- the gas-phase ion-pair formation e⁻ + ZrOCl → ZrCl⁺ + O⁻ + e⁻: PBE0-D3(BJ)//ωB97X-D3(BJ) (remark: not checked against measurements) reaction threshold energy from thermochemistry at 0 K 12.89 eV
- gaseous La(CF3)2⁻, triplet, rearranged, anion of: bis(trifluoromethyl)lanthanum: ωB97X-D3(BJ) La-C distance (min.) 2.563 Å